| Compound | Space group | System | Method | Remark | Result |
|---|---|---|---|---|---|
| the gas-phase addition Nb((CH3)3CN)(N(CH3)2)3 + HCl → Nb((CH3)3CNH)(N(CH3)2)3Cl | - | - | ωB97M-V//ωB97X-D3(BJ) | not checked against measurements | ΔrH(298 K) -123.3 kJ mol⁻¹; Gibbs free energy change for the reaction at 100 °C and 1 bar -67.0 kJ mol⁻¹; Gibbs free energy change for the reaction at 200 °C and 1 bar -52.2 kJ mol⁻¹; Gibbs free energy change for the reaction at 300 °C and 1 bar -37.5 kJ mol⁻¹; Gibbs free energy change for the reaction at 400 °C and 1 bar -22.9 kJ mol⁻¹ |
| IGZO | P2/m | tin at the gallium position (Sn_Ga), chemically ordered cations, lowest-energy relaxed structure in each charge state | DFT-r2SCAN | not checked against measurements | minimum eigenvalue of the elastic dipole tensor P(q = +1), electron chemical potential at the VBM (positive for a defect that expands the host) 7.6 eV; intermediate principal value of the elastic dipole tensor (positive = expansive) for charge state +1, Fermi level at the VBM 8.9 eV; elastic dipole tensor, max. principal value (q = +1, EF at VBM, > 0 for expansion) 13.6 eV |
| Ca-substituted polar orthorhombic ZrO2 with Ca on 3.12% of cation sites and 1.56% of the O sites vacant to compensate it | - | uniform cation-plane-crossing switching path through Pbcm (oxygen crosses), (111) film, ε_biax = -1%, one quasirandom Zr31CaO63 cell | r2SCAN+rVV10 | not checked against measurements | transition-state energy for polarization switching, relative to the initial polar state 127.3 meV per formula unit; energy of the switched state relative to the initial state, with the dopant sites unchanged 0.2 meV per formula unit; spontaneous polarization Ps (half the switched charge along c) 64.3 μC cm⁻²; OOP spontaneous polarization 37.9 μC cm⁻² |
| bare Cu(111) | - | one impact of a neutral 25 eV Ne atom, incident along the normal, aimed at a point 0.1 Å from the highest Cu atom, on a line that passes 0.10 Å from Cu at the top and 1.36 Å from Cu 2.1 Å below the top, slab at 0 K, depths below the host's highest atom, negative above it | r2SCAN molecular dynamics | the pseudopotentials make the closest collision's repulsion too low; one trajectory, not a mean | E_kin,slab(t = 0.8 fs) 0.00 eV; E_kin,slab(t = 5 fs) 0.00 eV; E_kin,slab(t = 9.3 fs) 0.00 eV; E_kin,slab(t = 13.6 fs) 0.04 eV; E_kin,slab(t = 18.5 fs) 5.11 eV; E_kin,slab(t = 23 fs) 14.82 eV |
| H-covered Si(111) | - | reaction H* + H* → H2(g) (recombinative desorption) at two neighbouring top atoms (Si-H and Si-H), 1.15 nm² simulation cell | HSE06-D3(BJ)//r2SCAN+rVV10 | not checked against measurements | reaction energy ΔEr to the isolated products 2.33 eV; energy change of reaction up to the adsorbed products 2.26 eV; E_des of the gaseous product 0.07 eV |
| gas-phase dissociative ionization e⁻ + TaCl2(OEt) → TaCl2 + OEt⁺ (rearranged) + 2 e⁻ | - | - | r2SCAN-D4//ωB97X-D3(BJ) | not checked against measurements; a ground state's spin is unsure | 0 K thermochemical limit for the reaction 11.37 eV |
| Ir5Sn7 | I4mm | r2SCAN structure | r2SCAN + spin-orbit coupling + Boltzmann transport with a constant relaxation time | the same calculation in r2SCAN missed its lab check on Hall coefficients for a constant mean free path | ordinary low-field Hall coefficient RH for B ∥ a at 295 K (negative for electrons) 11.3 ×10⁻¹⁰ m³/C; ordinary Hall resistivity per unit field ρH/B at 295 K for weak B along c (negative for electron-like conduction) 10.4 ×10⁻¹⁰ m³/C; 295 K ordinary Hall coeff. (low field, avg. over directions, − for electrons, + for holes) 11.0 ×10⁻¹⁰ m³/C |
| single adsorbed Cl atom on Si-terminated PtSi(011), cell axes ordered b < a < c | - | - | rev-vdW-DF2 | this method missed its lab check on binding energies | harmonic-oscillator adsorption free energy at 10 Pa, 200 °C -2.83 eV; harmonic-oscillator adsorption free energy at 10 Pa, 300 °C -2.63 eV; harmonic-oscillator adsorption free energy at 10 Pa, 400 °C -2.43 eV |
| Al_Ga near the a-Al2O3/a-InGaZnO4 interface | - | d_int = 2.2 Å (in a-InGaZnO4, from interface #1) | TASK | one site in one model; includes a wider rearrangement of the stack; the same calculation in HSE06 missed its lab check | (+2/0) charge transition level above the VBM of amorphous InGaZnO4 0.34 eV |
| the gas-phase dissociative ionization e⁻ + In(SiH3) → In + SiH3⁺ + 2 e⁻ | - | - | B2GP-PLYP-D3(BJ)//ωB97X-D3(BJ) | not checked against measurements | 0 K thermochemical limit for the reaction 10.08 eV |
| bare Ir(111) slab | - | surface Ir atom (bonded to 9 Ir, and to N of the adsorbate; level with the adsorbate-free surface's top heavy atom) beside intact adsorbed pyrrole, θ = 0.98 nm⁻² | r2SCAN on r2SCAN+rVV10 geometries | - | Bader charge on Ir in the ground state 0.11 e; final-state Bader charge of Ir, including the core-hole charge -0.05 e |
| short-circuited SrNbO3(001)/wurtzite AlN(0001)/SrNbO3(001) capacitor with SrO-terminated electrodes | - | abrupt single-domain model, 8 cation planes across the film, cubic perovskite SrNbO3 lattice-matched to the film by strain | PBEsol with a finer k-mesh on r2SCAN+rVV10 geometries | the same calculation in HSE06 missed its lab check; the electrode is strained by up to 5.7%; an electrode reconstructed; sensitive to spin | electron Schottky barrier height with polarization pointing away from the interface 3.39 eV; electron barrier height for polarization directed toward the interface 0.46 eV; p-type SBH (polarization away from the interface) 0.73 eV; depth of the valence-band maximum below the electrode Fermi level (P toward the interface) 3.65 eV |